Computed values

## diamond cubic Si (space group Fd-3m, No. 227), Si-B pair (Si_i–B_Si), charge 0, spin 1/2, about Cs symmetry, nucleus: Si with 4 Si at 2.35 to 2.36 Å, 5.61 Å from the atom with the most spin, mean of 2 alike
DD-PBE0 on HSE06 geometries results
remark: this charge is never the stable one
spin-up minus spin-down electron count in the atom's Voronoi cell: 0.021 electrons